clean distorted cubic-phase TaN(100), dicarbonyl(cyclopentadienyl)(ethyl)ruthenium adsorbed, supercell area of 1.54 nm²
functional: r²SCAN+rVV10
remark: a structure isn't fully relaxed; the ideal slab's distortion is peculiar to this cell
shortest distance from the molecule's C to the surface's Ta: 2.17 Å
shortest distance from the molecule's O to the surface's Ta: 2.13 Å
elongation of the molecule's most stretched C-O bond on adsorption: 9 %
net Bader charge of the adsorbed molecule: -1.46 e